SmIn4Te5 (R-3m, #166) | r²SCAN (remark: 4f moments left out) | magnetic moment: 0.00 μB/atom